Task: estimate the r2SCAN+rVV10 result for Ag2Mg5Cd3I18 in P321.
Answer: ρ 5.17 g/cm³, decomposition energy (negative if stable) 14 meV/atom and E_coh per atom 2.54 eV/atom

Task: estimate the r²SCAN result for the (210) facet of Ag4 Al4 Ba1 in I422.
Answer: surface energy per unit area 0.94 J/m2

Q: What does r²SCAN give for KAu5 in P6/mmm?
A: The r2SCAN square-wire resistivity ρ (w = 8 nm, T = 300 K) is 18.6 μΩ cm.

Task: estimate the r2SCAN+rVV10 result for Ge3SiO8 in Cmmm (temperature: 300).
Answer: κL along the highest-κ direction at 300 K (r2SCAN, BTE) 49.76 W/m-K, average lattice thermal conductivity κL at 300 K without isotope scattering (Boltzmann transport equation, r2SCAN) 43.04 W/m-K, Γ_4ph/Γ_total of heat-carrying phonons at 300 K (r2SCAN, BTE) 2.0 %, phonon mean-free-path at a normalised accumulated thermal conductivity of 0.5 at 300 K (Peierls–Boltzmann equation, r²SCAN) 72.5 nm, κL along a at 300 K (BTE, r2SCAN) 34.91 W/m-K and r2SCAN lattice thermal conductivity κL in the b direction at 300 K from the phonon Boltzmann equation 38.33 W/m-K